First-principles data

With PBEsol, we obtain for the (11-20) face of GaNiTlF6 [#149] (d_slab = 5.2 Å) a largest spin moment on one atom of 1.615 μB.
With HSE12s, we obtain for the (010) surface of Zr3Ti2N5 [Immm] (8.9 Å film) (remark: doubtful: it includes the strain energy of another functional's geometry) a surface energy of 1.52 J/m².